* MeSH adsorbed on bare Rh(111), coverage 1.01 per nm², intact: RPBE (remark: at best metastable, as a reacted form is lower in r2SCAN+rVV10) shortest S(adsorbate)-Rh(surface) bond length 2.28 Å